Computed values

* IrNiGe2 (space group No. 31): PBE cell volume per atom 15.0 Å³ per atom
* GaAl2PAs2 (space group No. 156), neutral missing gallium atom, 24-site supercell, all Δμ = 0 relative to the elemental phases: r²SCAN (remark: doubtful: it includes the strain energy of another functional's geometry) ΔEf 3.96 eV
* rutile-type IrO2, antimony replacing iridium, 25% Sb-doped: RPBE (remark: doubtful: the average over energy may be far from the value at the Fermi level itself, and can even change the other way) DOS near EF (about ±0.4 eV) 0.379 states/eV per atom
* GeSi2 (space group No. 156), phosphorus replacing silicon (next to 4 Si), 1 of 36 replaced: PET-MAD-S 1.6 (machine-learned potential) substitution energy E_sub 0.13 eV
* HfTa2C3, (001) film, about 10 Å thick ({110} on the underlying cubic axes), with Nb for the outermost Ta: PBEsol vacuum work function 4.07 eV
* CoAgAl2 (space group No. 123), gold replacing silver, ε_biaxial = -3%, strain plane (001) in the ordered-cell basis, doping level 1/8: AM05 (remark: doubtful: it includes the strain energy of another functional's geometry) substitution energy E_sub -0.51 eV
* EuSrO2 (space group No. 123), (110) face, 7.7 Å thick: PET-OMat-S (machine-learned potential) surface energy 0.38 J m⁻²
* Ta2NbC3 (space group No. 139), (001) face, 20.0 Å thick: SevenNet-0 (machine-learned potential) surface energy 1.72 J m⁻²